DFT results

- one H2O molecule on free-standing graphene with a six-atom hole (one ring) whose 6 rim atoms are replaced by N, at the transition state for passing through: r2SCAN+rVV10 max. harmonic vib. freq. of the guest (frozen host) 3783 cm-1, frozen-sheet ν̃_harm of the 2nd highest guest mode 3694 cm-1, fixed-sheet ν̃_harm of the 3rd highest guest mode 1595 cm-1, 4th highest harmonic vibrational frequency of the guest with the sheet fixed 670 cm-1, 5th highest harmonic vibrational frequency of the guest with the sheet fixed 621 cm-1, 6th highest harmonic vibrational frequency of the guest with the sheet fixed 380 cm-1
- a free-standing (100) film of 6 cation layers cut from antipolar orthorhombic (Pbca) HfO2, indexed on a 10.0 × 5.2 × 5.0 Å cell, 2×1 cell, bare: r2SCAN+rVV10 (remark: not checked against measurements) surface energy σ (mean of both faces) 2.24 J/m^2, E_rel (reference: bulk monoclinic P21/c) 637.7 meV per cation, E_rel of the parent crystal (reference: bulk monoclinic P21/c) 24.0 meV per cation, absolute difference in E_vac between the top and bottom surfaces 0.00 eV
- α-titanium, Zr_Ti: DFT-PBEsol (remark: this method missed its lab check) ΔE^f (hydrostatic, ΔV/V0 = -1.5%) 66 meV, ΔE^f (hydrostatic, ΔV/V0 = +1.5%) -64 meV, change in defect formation energy at -2% biaxial strain in the (001) plane 100 meV, change in defect formation energy at +2% biaxial strain in the (001) plane -106 meV, strain-induced shift in formation energy, uniaxial stress along [100], ε = -1% 14 meV, strain-induced shift in formation energy, uniaxial stress along [100], ε = +1% -16 meV
- Si2H6* ⟶ 2 SiH3* on tetragonal WSi2(112) with Si termination: harmonic transition-state theory on r2SCAN+rVV10//rev-vdW-DF2 (remark: the same calculation in rev-vdW-DF2 missed its lab check on barriers) log10 of the rate constant of the forward reaction in s⁻¹ at 200 °C 7.0, log10 of the rate constant of the forward reaction in s⁻¹ at 300 °C 7.9, log10 of the rate constant of the forward reaction in s⁻¹ at 400 °C 8.5, log10 of the backward rate constant in site⁻¹ s⁻¹ at 300 °C and unit coverages -5.6, log10 of the reactive sticking coefficient at 300 °C -4.2
- splitting of chemisorbed CH3NCH2 into adsorbed CH3NCH and a hydrogen adatom on Al-terminated Al3Ti(110): harmonic transition-state theory on rev-vdW-DF2 (remark: this method missed its lab check on barriers) log10 of the rate constant of the forward reaction in s⁻¹ at 200 °C 9.1, log10 of the rate constant of the forward reaction in s⁻¹ at 300 °C 9.9, log10 of the rate constant of the forward reaction in s⁻¹ at 400 °C 10.4, log10 of the backward rate constant in site⁻¹ s⁻¹ at 300 °C and unit coverages 10.0, log10 of the reactive sticking coefficient at 300 °C 0.0
- low-density amorphous InGaZnO4 (4.75 g/cm³), In atom (bonded to 4 O; 3.39 Å from the defect) at interstitial H (charge -1; as H on metal; nearest metals Zn at 1.7 Å, In at 1.8 Å, Zn at 2.9 Å, In at 3.2 Å and Ga at 3.3 Å): DFT-r2SCAN (remark: not checked against measurements; a learned potential made the glass; usually not the lowest form at this charge; without the cell's charged background, about 0.2 eV higher per unit of positive charge; with the core hole its sign may differ) initial-state In 1s core-level binding energy shift relative to the In average in the defect-free film -0.29 eV, initial-state In 1s core-level binding energy shift relative to the same atom in the defect-free structure -0.21 eV
- loss of CO⁺ from gaseous RuI(CO)2⁺ to leave neutral RuI(CO): ωB97M-V//ωB97X-D3(BJ) (remark: not checked against measurements; a ground state's spin is unsure) 0 K dissociation energy 7.83 eV
- argon–vanadium neutral-atom pair in isolation, lowest electronic state found, classical scattering, repulsive part of the potential, vs. center-of-mass energy: scalar-relativistic ωB97M-V (remark: not checked against measurements) σMT(E = 100 eV) 3.37 Å², σMT(E = 300 eV) 1.92 Å², σMT(E = 1000 eV) 0.943 Å², σMT(E = 3000 eV) 0.429 Å²
- chlorine-covered silicon (001)-2×1 surface containing rebonded SB steps, reaction Si2H6(g) + Cl* → SiH3* + SiH3Cl(g) (exchange with a surface group; the two bonds swap partners) at a surface Si atom that is rebonded to a step, 4.73 nm² surface cell: transition-state theory on r2SCAN+rVV10 (remark: not checked against measurements) log10 r (r in s⁻¹ per free site), from the gas phase at 1 Torr and 400 °C -13.7, log10 r (r in s⁻¹ per free site), from the gas phase at 1 Torr and 600 °C -10.1, log10 r (r in s⁻¹ per free site), from the gas phase at 1 Torr and 800 °C -7.8, log10 r (r in s⁻¹ per free site), from the gas phase at 1 Torr and 1000 °C -6.2, log10 k (s⁻¹) for barrier crossing from the adsorbed state, 400 °C -5.3, log10 k (s⁻¹) for barrier crossing from the adsorbed state, 600 °C -1.4
- a free-standing (010) film of 6 cation layers cut from polar orthorhombic (Pca21) ZrO2, polar axis c, with 1 × (O replaced by 2 Cl) on each face per 27 Å² cell: HSE06 on r2SCAN+rVV10 geometries (remark: this method missed its lab check; the k-mesh can miss a band edge) ionisation energy from the bulk band edge (mean of both faces) 9.69 eV
- reaction Ru(EtCp)2(g) + Al(CH3)3(g) → RuAl(s) + 2.12 cyclo[C(CHCH3)CHCHCHCH](g) + 7/10 H2(g) + 2.16 CH4(g): ωB97M(2) with measured sublimation enthalpies and rev-vdW-DF2's formation energy of the solid (remark: the same calculation in ωB97M-V missed its lab check) enthalpy of reaction at 298 K 1.19 eV
- gas-phase reaction Si(NMe2)3(NEtMe) → SiH(NMe2)3 + MeN=CHMe: CCSD(T)//PBE0-D3(BJ) (remark: not checked against measurements) enthalpy of activation at 298 K (one step) 312.0 kJ/mol